| Compound | Symmetry | Case | Functional | Result |
|---|---|---|---|---|
| thallium indium scandium oxide (TlInSc2O4) | Cm | - | PBEsol | volume 17.0 Å³/atom |
| Zn4Se3Te | I-42m | neutral Te interstitial, 32-atom cell | DD-r2SCANH | calculated widest gap near the Fermi level 2.031 eV; calculated gap between filled and empty levels 2.031 eV |
| HCdOF | - | (010) film, about 11 Å thick, orientation given in the ordered crystal's axes, with chlorine in place of the outermost fluorine | PBEsol+D3(BJ) | ionization energy 7.24 eV |
| MoW2Se2Te4 | P-6m2 | neutral Se_Te (site 1 of 2), simulation box of 36 atoms | HSE06 | calculated widest gap near the Fermi level 0.421 eV; calculated gap between filled and empty levels 0.421 eV |